## orthorhombic AlCu3 (space group Pmmn, no. 59), isolated 0.63 nm thick (100) slab, with the a axis shorter than b, 3 atomic layers
PBEsol on rescaled r²SCAN geometries results
remark: not checked against measurements
energy ΔE above the bulk crystalline phase (T = 0 K): 0.366 eV/atom
excess energy normalized by the nominal surface area at 0 K: 1.54 J/m2

## orthorhombic HfSi2 (space group Cmcm, no. 63), isolated 1.89 nm thick (110) slab, 32 atomic layers, both faces Si-terminated and cut 0.38 Å above the next Si layer
r²SCAN results
remark: not checked against measurements
per-atom excess energy E_exc vs. bulk (0 K, extra atoms vs. diamond Si): 0.179 eV/atom
excess energy per unit nominal surface area at 0 K with diamond-structure silicon as the reference for surplus atoms: 1.67 J/m2

## cubic AlSc (space group Pm-3m, no. 221), freestanding NW (wire axis ∥ [110], D = 0.45 nm), 4 atoms per repeat, as Al2Sc2
RPBE on rescaled r²SCAN geometries results
remark: not checked against measurements
energy ΔE above the bulk crystalline phase (T = 0 K): 1.621 eV/atom
excess energy normalized by the nominal surface area at 0 K: 1.50 J/m2

## trigonal Al3Cu2 (space group P-3m1, no. 164), isolated 2.99 nm thick (0001) slab, 30 atomic layers, both faces Al-terminated and cut 0.95 Å above the next Cu layer
RPBE on rescaled r²SCAN geometries results
remark: not checked against measurements; run without spin, though it may be magnetic
energy ΔE above the bulk crystalline phase (T = 0 K): 0.065 eV/atom
excess energy normalized by the nominal surface area at 0 K: 1.03 J/m2

## tetragonal Ta2Si (space group I4/mcm, no. 140), isolated 0.73 nm thick (110) slab, 7 atomic layers, both faces Ta-terminated and cut 0.75 Å above the next Si layer
PBEsol on rescaled r²SCAN geometries results
remark: not checked against measurements
per-atom excess energy E_exc vs. bulk (0 K, extra atoms vs. diamond Si): 0.606 eV/atom
excess energy per unit nominal surface area at 0 K with diamond-structure silicon as the reference for surplus atoms: 2.22 J/m2

## cubic Ag (space group Fm-3m, no. 225), freestanding NW (wire axis ∥ [110], D = 2.29 nm), 69 atoms per repeat
PBEsol on rescaled r²SCAN geometries results
remark: not checked against measurements
energy ΔE above the bulk crystalline phase (T = 0 K): 0.204 eV/atom
excess energy normalized by the nominal surface area at 0 K: 1.11 J/m2

## PtAl2 (space group Fm-3m), free-standing 0.82 nm diameter [100] nanowire, 18 atoms per repeat, as Al12Pt6
r²SCAN results
remark: not checked against measurements
energy ΔE above the bulk crystalline phase (T = 0 K): 0.895 eV/atom
excess energy normalized by the nominal surface area at 0 K: 1.71 J/m2

## cubic HfN (space group Fm-3m, no. 225), freestanding NW (wire axis ∥ [110], D = 1.05 nm), 24 atoms per repeat, as Hf12N12
RPBE on rescaled r²SCAN geometries results
remark: not checked against measurements
energy ΔE above the bulk crystalline phase (T = 0 K): 0.570 eV/atom
excess energy normalized by the nominal surface area at 0 K: 2.05 J/m2

## tetragonal HfAl3 (space group I4/mmm, no. 139), freestanding NW (wire axis ∥ [100], D = 1.15 nm), D022 structure, 24 atoms per repeat, as Al18Hf6
RPBE on rescaled r²SCAN geometries results
remark: not checked against measurements; partly reconstructed from the ideal cut
energy ΔE above the bulk crystalline phase (T = 0 K): 0.687 eV/atom
excess energy normalized by the nominal surface area at 0 K: 1.82 J/m2

## Ru2Al3 (space group I4/mmm), free-standing 0.44 nm diameter [110] nanowire, 5 atoms per repeat, as Al3Ru2
PBEsol on rescaled r²SCAN geometries results
remark: not checked against measurements
energy ΔE above the bulk crystalline phase (T = 0 K): 2.009 eV/atom
excess energy normalized by the nominal surface area at 0 K: 2.65 J/m2

## tetragonal TiAl3 (space group I4/mmm, no. 139), freestanding NW (wire axis ∥ [100], D = 1.02 nm), D022 structure, 20 atoms per repeat, as Al15Ti5
RPBE on rescaled r²SCAN geometries results
remark: not checked against measurements
energy ΔE above the bulk crystalline phase (T = 0 K): 0.669 eV/atom
excess energy normalized by the nominal surface area at 0 K: 1.70 J/m2

## orthorhombic TiSi2 (space group Cmcm, no. 63), freestanding NW (wire axis ∥ [100], D = 0.45 nm), 4 atoms per repeat, as TiSi3
r²SCAN results
remark: not checked against measurements; partly reconstructed from the ideal cut; magnetic here, unlike the bulk, perhaps spuriously
per-atom excess energy E_exc vs. bulk (0 K, extra atoms vs. diamond Si): 1.655 eV/atom
excess energy per unit nominal surface area at 0 K with diamond-structure silicon as the reference for surplus atoms: 2.11 J/m2